compound & space group & case & functional & remark & result \\
\hline
orthorhombic FePbSi & Ima2 & - & PBEsol+DMFT & not the ground state & largest lasting moment of a d shell in the paramagnet 1.039 μB; largest instantaneous moment of a d shell 1.951 μB; mass enhancement of the quasiparticles 2.777 \\
tetragonal MoAl8 & I4/mmm & - & PBEsol+DMFT & - & largest lasting moment of a d shell in the paramagnet 0.125 μB; largest instantaneous moment of a d shell 1.724 μB; mass enhancement of the quasiparticles 1.038 \\
rhombohedral MnSe2 & R-3m & on the lattice of MnS2 & PBEsol+DMFT & - & largest lasting moment of a d shell in the paramagnet 2.570 μB; largest instantaneous moment of a d shell 2.944 μB \\
BaNbAs2 & R-3m & - & PBEsol+DMFT & - & largest lasting moment of a d shell in the paramagnet 0.284 μB; largest instantaneous moment of a d shell 1.756 μB; mass enhancement of the quasiparticles 1.186 \\
Sr3Ru2O7 & I4/mmm & +2% biaxial strain in the (110) plane, other dimensions held & PBEsol+DMFT & - & largest lasting moment of a d shell in the paramagnet 1.264 μB; largest instantaneous moment of a d shell 1.868 μB; mass enhancement of the quasiparticles 2.739 \\
Hf2TiSiC4 & P3m1 & P3m1 order with 40% unlike pairs & PBEsol+DMFT & - & largest lasting moment of a d shell in the paramagnet 0.000 μB; largest instantaneous moment of a d shell 1.473 μB \\
monoclinic FeMoSe4 & P2/c & - & PBEsol+DMFT & - & largest lasting moment of a d shell in the paramagnet 0.284 μB; largest instantaneous moment of a d shell 1.779 μB; mass enhancement of the quasiparticles 1.264 \\
hexagonal Ba2NiCuAs2 & P-6m2 & on the lattice of Sr2NiCuAs2 & PBEsol+DMFT & - & largest lasting moment of a d shell in the paramagnet 0.180 μB; largest instantaneous moment of a d shell 0.944 μB; mass enhancement of the quasiparticles 1.383 \\